Computed values

Formula & Space group & System & Functional & Remark & Lowest principal value of the elastic dipole difference, saddle point minus orientation-averaged ground state (positive = expansive) [eV] & Intermediate principal value of the saddle-point elastic dipole tensor relative to the orientation-averaged ground state (positive = expansive) [eV] & Largest eigenvalue of ΔP$_{ij}$ = P$_{ij}$(saddle) − ⟨P$_{ij}$(ground state)⟩ averaged over orientations (positive for lattice expansion) [eV] \\
\hline
monoclinic HfZrO$_{4}$ & Pc & Ga diffusing interstitially, an ordered alloy, path: the lowest for long-range travel along one line, charge +1 & HSE06 & a rival form or path lies close; not checked against measurements & 4.5 & 17.1 & 22.3 \\